Calculated properties

Q: What does LAK on r2SCAN geometries give for a Ga atom (neighbours O at 1.87, 1.87, 1.87 and 1.99 Å; H at 1.78 Å; nearest metal In at 3.00 Å; 1.78 Å from the defect) at interstitial H (charge -1; as H on metal; nearest metals Ga at 1.8 Å, In at 2.0 Å, In at 2.7 Å, Ga at 3.2 Å and In at 3.4 Å) in indium gallium oxide (amorphous, 1 In per 2 Ga) (remark: such values missed their lab check; a learned potential made the glass; usually not the lowest form at this charge)?
A: The ⁷¹Ga NMR quadrupolar coupling parameter C_Q is -17.0 MHz and the η (EFG) is 0.20.

Task: estimate the HSE06 result for a barium–vacancy defect pair (Ba<sub>Hf</sub>–V<sub>O</sub>) in m-HfO<sub>2</sub> (charge -1, spin 1/2, on the O site with 3 Hf at a mean 2.08 Å, about C1 symmetry, nucleus: O with 3 Hf at 2.06 to 2.17 Å, 3.71 Å from the atom with the most spin).
Answer: isotropic ¹⁷O hyperfine constant A<sub>iso</sub> -7.61 MHz, anisotropic ¹⁷O hyperfine coupling constant b (A∥ = a + 2b) -1.28 MHz, ¹⁷O quadrupolar coupling constant C<sub>Q</sub> 1.79 MHz, quadrupole asymmetry parameter 0.47, spin-up minus spin-down electron count in the atom's Voronoi cell 0.035 electrons and atomic s spin population ρ<sub>s</sub> (PAW sphere) 0.001 electrons

Q: What does r2SCAN with HSE06 band edges give for Co on Zn's site in MgZn7Se8 in F-43m (an ordered alloy, on the 4b site with 4 Se neighbours at a mean 2.47 Å) (remark: this method missed its lab check)?
A: The most positive thermodynamically stable charge state is 0.00 e and the lowest charge state that is stable is -1 e.

Q: What does r²SCAN give for a Zn atom (bonded to 4 O; 3.30 Å from the defect) at an O vacancy holding one H (charge -1; as H on metal; the missing O was bonded to 4 Zn; nearest metals Zn at 1.7 Å, Zn at 2.0 Å, Zn at 2.3 Å, Zn at 2.7 Å and Zn at 3.3 Å) in gallium zinc oxide (amorphous, 1 Ga per 2 Zn) (remark: not checked against measurements; a learned potential made the glass; it may ionize in a larger cell; metals trap two of the electrons, and in HSE06 such forms are almost never as stable as charge +1; includes a lasting rearrangement of the glass; without the cell's charged background, about 0.2 eV higher per unit of positive charge; with the core hole its sign may differ)?
A: The Zn 1s binding energy shift without final-state effects, relative to the Zn average in the defect-free film is -0.36 eV and the initial-state ΔBE(Zn 1s) vs. the same atom without the defect is -0.20 eV.

Task: estimate the HSE06 result for a titanium–zirconium defect pair (Ti<sub>Al</sub>–Zr<sub>Al</sub>) in AlN (charge 0, spin 1, about Cs symmetry, nucleus: N with 3 Al at 1.88 to 1.92 Å, 1 Ti at 2.04 Å and 1 Zr at 2.70 Å, 2.04 Å from the atom with the most spin) (remark: the ground state is unsure).
Answer: ¹⁴N isotropic hyperfine coupling constant -2.23 MHz, ¹⁴N anisotropic hyperfine constant b (A∥ = a + 2b) -0.60 MHz, ¹⁴N NQCC -0.87 MHz, quadrupole asymmetry parameter 0.73, spin-up minus spin-down electron count in the atom's Voronoi cell 0.057 electrons and atomic s spin population ρ<sub>s</sub> (PAW sphere) -0.002 electrons

Task: estimate the r2SCAN ΔSCF on HSE06 geometries result for an In atom (bonded to 5 O at 2.04 to 2.37 Å; 2.9 Å from the defect's centre; 2.2 Å into the amorphous InGaZnO4 from the interface) at a Ga vacancy with added H (charge 0; 2.8 Å into the amorphous InGaZnO4 from the interface) in a stack of all-amorphous SiO<sub>2</sub>-on-InGaZnO<sub>4</sub> stack (remark: atoms' shifts narrowly missed their lab check; one small model of the interface; includes a wider rearrangement of the stack).
Answer: In 3d binding energy shift with respect to the same atom without the defect 0.72 eV

Task: estimate the harmonic transition-state theory on rev-vdW-DF2 result for the reaction AlH3(N(CH3)3)* → AlH3* + N(CH3)3* on Ir(111) precovered with 1.9 hfac per nm² (1.61 nm² cell, hfac: hexafluoroacetylacetonate) (remark: this method missed its lab check on clean surfaces' barriers; the barrier may be too high, as the path starts above the reactants' lowest state; only an estimate, as no saddle converged; may be too fast, as any rise to the separated fragments isn't counted; further bonds break past the saddle).
Answer: common logarithm of the reaction probability per surface collision from the gas phase at 300 °C, layer blocking not included 0.0

Q: What does PBEsol give for diffusion of the pair of substitutional Ti and a vacancy on Si sites in bulk tetragonal MoSi2 (remark: the same calculation in r2SCAN missed its lab check)?
A: The migration energy (E<sub>m</sub>) is 1.11 eV.

Q: What does B2GP-PLYP-D3(BJ)//ωB97X-D3(BJ) give for ion-pair production in the gas phase (e + Co(CF<sub>3</sub>)(CO)<sub>3</sub> → CO⁺ + Co(CF<sub>3</sub>)(CO)<sub>2</sub>⁻ + e) (remark: not checked against measurements; the double hybrid and the other functionals disagree; a ground state's spin is unsure; spin-contaminated)?
A: The thermochemical threshold at 0 K is 14.64 eV.

Q: What does RPBE give for Si diffusion along the Cu(111)/N-terminated WC-type TaN(0001) coincidence interface (surface cell ratio 4:3, misorientation 30°, ε1 = -0.6% and ε2 = -0.6% in TaN) (remark: the same calculation in r2SCAN missed its lab check; an idealized interface)?
A: The E<sub>m</sub> of the substitutional Si–Cu vacancy pair along [-101] is 0.81 eV and the E<sub>m</sub> of the substitutional Si–Cu vacancy pair along [1-21] is 0.81 eV.

Q: What does G0W0@ωB97X-D3(BJ)//ωB97X-D3(BJ) give for gaseous GaEtCl (name: chloro(ethyl)gallium) (remark: not checked against measurements)?
A: The binding energy of the occupied level numbered 7 from the HOMO, degenerate sets counted once is 13.5 eV, the binding energy of the occupied level numbered 8 from the HOMO, degenerate sets counted once is 14.0 eV, the binding energy of the occupied level numbered 9 from the HOMO, degenerate sets counted once is 15.1 eV, the binding energy of the occupied level numbered 10 from the HOMO, degenerate sets counted once is 15.6 eV, the binding energy of the occupied level numbered 11 from the HOMO, degenerate sets counted once is 20.5 eV and the binding energy of the occupied level numbered 12 from the HOMO, degenerate sets counted once is 24.1 eV.

Q: What does r²SCAN give for oxygen vacancy near the a-HfO<sub>2</sub>/a-Al<sub>2</sub>O<sub>3</sub> interface (at a depth of 5.5 Å in amorphous HfO<sub>2</sub> from interface 1, 3-fold coordinated by Hf) (remark: one site in one model; a metastable level in HSE06; not converged with the cell's size; the same calculation in HSE06 missed its lab check)?
A: The E(+1/0) − E<sub>V</sub>, with E<sub>V</sub> of amorphous HfO<sub>2</sub> is 3.35 eV.

Task: estimate the HSE06 result for an O vacancy with 2 N in place of 2 O beside it near the interface of Al2O3 on Al0.25Ga0.75N(0001) (0.8 Å into amorphous Al<sub>2</sub>O<sub>3</sub> from interface 1 (Ga face, (0001), of Al<sub>0.25</sub>Ga<sub>0.75</sub>N)) (remark: one site in one model).
Answer: net spin polarization N↑ − N↓ in charge state -2 0.00 Bohr magnetons

Task: estimate the HISS result for V_O with 2 added H near the a-HfO<sub>2</sub>/a-SiO<sub>2</sub> interface (in the amorphous SiO<sub>2</sub>, 1.5 Å away from interface 1) (remark: one site in one model; not checked against measurements).
Answer: energy change on passivation, atoms exchanged with H<sub>2</sub> molecules, Fermi level at midgap of amorphous HfO<sub>2</sub> (negative if exothermic) -0.72 eV

Task: estimate the r²SCAN result for an O atom (bonded to 2 In and 1 Ga; 3.91 Å from the defect) at interstitial H (charge -1; as a hydroxyl; nearest metals In at 2.4 Å, Ga at 2.6 Å, In at 2.8 Å, Ga at 3.1 Å and Ga at 3.3 Å) in indium gallium oxide (amorphous, 1 In per 1 Ga) (remark: not checked against measurements; a learned potential made the glass; metals trap two of the electrons, and in HSE06 such forms are almost never as stable as charge +1; without the cell's charged background, about 0.2 eV higher per unit of positive charge; with the core hole its sign may differ).
Answer: O 1s binding energy shift without final-state effects, relative to the O average in the defect-free film -0.08 eV and initial-state ΔBE(O 1s) vs. the same atom without the defect -0.29 eV

Task: estimate the RPBE//rev-vdW-DF2 result for the reaction SiH3Cl* → SiH2Cl* + H* on Co/Si-terminated CoSi(100) precovered with 8.5 Cl per nm² (1.17 nm² cell) (remark: the surface itself rearranges; it binds differently on the clean surface).
Answer: transition-state destabilisation relative to the clean surface, both energies referenced to the gas (positive = less stable) 2.45 eV

Task: estimate the LDA result for the anatase polymorph of TiO<sub>2</sub> doped substitutionally with 1 Sc (for Ti) and interstitially with 1 Li per 16 formula units (most stable arrangement identified, unstressed, Pmm2 (No. 25), ideal anatase frame with a ≤ b) (remark: not checked against measurements).
Answer: unit-cell dimension a 3.766 Å, b 3.780 Å, lattice parameter c 9.433 Å and cell volume divided by the number of formula units 33.57 Å³

Task: estimate the r²SCAN result for an O atom (bonded to 1 In and 2 Ga; 2.84 Å from the defect) at interstitial H (charge -1; as a hydroxyl; nearest metals Ga at 2.3 Å, Ga at 2.4 Å, In at 2.7 Å, In at 2.8 Å and In at 3.0 Å) in amorphous In-Ga-Zn oxide (In:Ga:Zn = 2:3:1) (remark: such values missed their lab check; a learned potential made the glass; metals trap two of the electrons, and in HSE06 such forms are almost never as stable as charge +1; includes a lasting rearrangement of the glass).
Answer: ¹⁷O quadrupole coupling constant (C_Q) 5.13 MHz and η (EFG) 0.20

Task: estimate the r2SCAN-D4/SMD//B3LYP-D4 with no outer waters result for the aqueous conversion of [Hg(NO3)2(H2O)4] (distorted octahedral, singlet, ligand bound by 2 O) to [Hg(NO3)2(H2O)3] (octahedral, singlet, ligand bound by 3 O) (balanced by liquid water; ligand, in any protonation state: nitrate) (remark: not checked against measurements).
Answer: standard ΔG at 25 °C -4.3 kJ mol⁻¹

Q: What does r2SCAN-D4/SMD//B3LYP-D4 give for aqueous etching of the Ge-Ge bond of a corner GeH-Ge on a ten-atom germanium cage capped with H (a cluster model of a (111) germanium face) by HF<sub>2</sub>⁻ (3 additional explicit water molecules, 1 M etchant, direct pathway without adduct formation) (remark: this method missed its lab check; rough, as its top isn't a saddle; ωB97M-V's barriers for Ge and SiGe are far above those from measured etch rates)?
A: The Gibbs free energy barrier at 25 °C (largest rise from the reactants or any preceding minimum) is 150.2 kJ mol⁻¹ and the lg(k/s⁻¹) per bond from Eyring theory at 25 °C and c(etchant) = 1 mol/L is -13.5.

Q: What does rev-vdW-DF2 give for breakdown of HCOOH* into HCO* and OH* on an Ru(0001) surface carrying a preadsorbed O layer of 5.9 atoms per nm² (surface cell area 1.02 nm²) (remark: not checked against measurements)?
A: The reaction energy for separately adsorbed reactants and products is 0.06 eV.

Q: What does HISS give for a dangling bond on a Si atom bonded to three N, with S added, near the interface of SiO<sub>2</sub> on Si<sub>3</sub>N<sub>4</sub> (in the amorphous Si<sub>3</sub>N<sub>4</sub>, 6.8 Å away from interface 1) (remark: one site in one model; a metastable level in HSE06; a lower structure may be missing; the passivant also bonds to other atoms; the passivant doesn't stay bonded at the defect; the defect moves or rebonds away from this site; its rebonding leaves an atom further out short of a bond; the same calculation in HSE06 missed its lab check)?
A: The E(+3/+2) − E<sub>V</sub>, with E<sub>V</sub> of amorphous Si<sub>3</sub>N<sub>4</sub> is 1.41 eV.

Task: estimate the r2SCAN with half a core hole result for an O atom (neighbours In at 2.06 Å (which has 6 O), In at 2.06 Å (7 O), In at 2.08 Å (6 O)) in indium gallium oxide (amorphous, 2 In per 1 Ga) (no defects, quench #7, broadening = 1 eV, energy calibrated to expt. ZnO peak) (remark: such values missed their lab check; a learned potential made the glass).
Answer: position of the 5th of 5 absorption peaks at the O K edge 546.4 eV

Q: What does r2SCAN+rVV10 give for the etch step (*Ge)GeH(OH)2 + HCl(g) → *GeH + GeHCl(OH)2(g) (HCl breaking the last Ge-Ge back bond) on Ge(111), with one H on each top Ge atom (1.25 nm² cell) (remark: its k-points omit Γ, so the gap may be too wide)?
A: The HOMO level of the slab before the etch step (E<sub>vac</sub> = 0) is -4.74 eV, the lowest unoccupied level of the slab relative to the vacuum level before reaction is -3.25 eV and the position of the slab's highest occupied electronic level after the step and loss of any gaseous product (vacuum level set to zero) is -4.69 eV.

Task: estimate the rev-vdW-DF2 result for the reaction AlCpI* → AlI* + (Cp)* on Al-terminated NiAl(100) (remark: this method puts whole depositions too far uphill; an adsorbate's ring lies on the surface, and has nearly left its metal).
Answer: reaction energy for separately adsorbed reactants and products -0.72 eV

Q: What does RPBE on rescaled r2SCAN geometries give for carbon trapped by the nitrogen vacancy in Ta<sub>4</sub>N<sub>3</sub> in I4/mmm (minimum-energy N site, C bound to 6 Ta, vacancy formation energy included, C precursor CH<sub>4</sub> liberating H<sub>2</sub>, N referenced to the pure element) (remark: not checked against measurements)?
A: The solution energy E<sub>sol</sub> excluding zero-point energy is 1.68 eV and the zero-point-corrected dissolution energy (zero-point term from r²SCAN) is 1.16 eV.

Task: estimate the rev-vdW-DF2 result for solid Fe(C10H12O)(CO)3 (C10H12O has SMILES CC(=O)C=CC1=CCCC=C1) (P21/c phase, molecular solid, 4 formula units in each primitive cell).
Answer: average Fe–C bond length 1.971 Å, minimum intermolecular O–H distance 2.29 Å, shortest H···H contact between neighboring molecules 2.23 Å, minimum intermolecular C–H distance 2.82 Å and minimum intermolecular Fe–O distance 4.03 Å

Task: estimate the LAK on r2SCAN geometries result for an H atom (neighbours Zn at 1.82 Å (which has 3 O), In at 1.88 Å (3 O); nearest O at 2.48 and 2.75 Å) at an O vacancy with one H 2.7 Å away (charge 0; as H on metal; the missing O was bonded to 1 In, 1 Ga and 1 Zn; the metals nearest to the vacant site are In at 2.0 Å, Zn at 2.1 Å, Zn at 2.3 Å, Zn at 3.1 Å and In at 3.2 Å) in a-InGaZnO<sub>4</sub> (remark: a learned potential made the glass; the structure isn't a minimum in HSE06; it may ionize in a larger cell; this form is never the stable one in HSE06).
Answer: s contribution to the local spin moment in the PAW sphere 0.040 electrons

Task: estimate the HSE06+D3(BJ) result for an O vacancy in the near-interface region of amorphous SiO<sub>2</sub> on a single MoS<sub>2</sub> layer (4.5 Å into the amorphous SiO2 from interface 1, total charge +1, reaction: Si-H-Si → Si-Si + H on a nearby anion) (remark: one path at one site in one model; the products have a lower arrangement; not checked against measurements).
Answer: activation energy for the reverse reaction, E<sub>a</sub>,r 1.63 eV and reaction energy, ΔE 0.42 eV

Q: What does PBE0-D3(BJ)//ωB97X-D3(BJ) give for the reactant-side complex (gas-phase protolysis, MoCl<sub>3</sub>F<sub>2</sub> + HF → MoCl<sub>2</sub>F<sub>3</sub> + HCl) (in the doublet electronic state) (remark: not checked against measurements)?
A: The H(298 K) − ΣH(free reactants, 298 K) is -31.3 kJ mol⁻¹.

Task: estimate the TASK on r2SCAN geometries result for antimony-doped cubic SrTiO<sub>3</sub> (space group Pm-3m), 3.7% Ti-site substitution, 6.2×10²⁰ cm⁻³ (periodically doped with neutral impurities, r2SCAN cell parameters from before doping, excluding SOC) (remark: not checked against measurements; forms that distort the whole host were lower).
Answer: electron–dopant scattering potential (rms matrix element × cell volume) for states 0.54 Å⁻¹ apart and 0.04 eV from the band edge 36 eV Å³

Q: What does ωB97M-V/C-PCM//B3LYP-D4 with no outer waters and a literature proton hydration energy give for the aqueous-phase deprotonation reaction [Cr(C<sub>2</sub>HO<sub>4</sub>)(H<sub>2</sub>O)<sub>4</sub>]²⁺ → [Cr(C<sub>2</sub>O<sub>4</sub>)(H<sub>2</sub>O)<sub>4</sub>]⁺ + H⁺ (ligand, in any protonation state: oxalate) (remark: the same calculation in ωB97M-V/SMD missed its lab check)?
A: The acidity constant pK_a at 25 °C is -13.7.